Calculated properties

β-Ga2O3 in C2/m, C on O's site next to interstitial Li, charge 0, spin 1/2, on the O site with 4 Ga at a mean 2.01 Å, about C1 symmetry, nucleus: Ga with 5 O at 1.95 to 2.17 Å and 1 C at 2.05 Å, 2.05 Å from the atom with the most spin / HSE06 (remark: this charge is never the stable one; the isotropic part lacks core polarization) / isotropic ⁶⁹Ga hyperfine coupling a 74.3 MHz / axial ⁶⁹Ga hyperfine coupling b (A∥ = a + 2b) 11.0 MHz
GaN (gallium(III) nitride), Pt-on-Ga substitution, charge +1, spin 1, about Cs symmetry, nucleus: Ga with 4 N at 1.93 to 1.99 Å, 3.16 Å from the atom with the most spin, mean of 2 alike / r2SCAN on HSE06 geometries (remark: the ground state is unsure; the isotropic part lacks core polarization; in a test radical the isotropic part was over 25% off the all-electron value) / isotropic ⁶⁹Ga hyperfine coupling a -11.2 MHz / axial ⁶⁹Ga hyperfine coupling b (A∥ = a + 2b) 0.55 MHz